Task: estimate the HISS result for the vacancy-H pair (Va_{As}–H_{i}) in zinc blende gallium arsenide (net spin 0 μB at charge +2 and 1 μB at charge +1, in a metastable form at charge +1) (remark: one charge is never the lowest (negative U); other motions may carry the capture; such barriers missed their lab check, and real ones can be far lower).
Answer: Marcus activation energy for electron capture by the defect in charge state +2 0.02 eV

Task: estimate the harmonic transition-state theory on optB88-vdW//rev-vdW-DF2 result for the step Si(CH3)(CHCH2)* → SiCH3* + CH2CH* on the (001) surface of η2-CuAl (b < c < a) with Al/Cu termination (remark: the same calculation in rev-vdW-DF2 missed its lab check on barriers).
Answer: log10 kf(200 °C) in s⁻¹ 1.4, log10 kf(300 °C) in s⁻¹ 3.7, log10 kf(400 °C) in s⁻¹ 5.2 and common logarithm of the rate constant of the back reaction in s⁻¹ per site, at 300 °C and unit coverages 4.3

Task: estimate the HISS + one-dimensional multiphonon theory with HSE06 coupling result for Al on Ge's site next to Al on Ge's site in diamond-cubic Ge [Fd-3m] (net spin 1 μB at charge -1 and 0 μB at charge -2) (remark: the pair isn't bound at some charges; such values missed their lab check badly, and real capture can be far faster).
Answer: direct MPE electron capture cross section at 300 K (initial charge -1) 2.2e-18 cm²

Task: estimate the r2SCAN+rVV10 result for an unsupported 8-cation-layer HfO2 (100) slab cleaved from the tetragonal P42/nmc phase (indexed on a 3.6 × 3.6 × 5.2 Å cell, 2×1 cell, bare) (remark: not checked against measurements; it may have no barrier to the lower form; only metastable).
Answer: avg. bond length (cation layer no. 1 from the higher-vacuum-level surface) 2.052 Å, avg. bond length (cation layer no. 2 from the higher-vacuum-level surface) 2.133 Å, avg. bond length (cation layer no. 3 from the higher-vacuum-level surface) 2.138 Å, avg. bond length (cation layer no. 4 from the higher-vacuum-level surface) 2.141 Å, avg. bond length (cation layer no. 5 from the higher-vacuum-level surface) 2.139 Å and avg. bond length (cation layer no. 6 from the higher-vacuum-level surface) 2.156 Å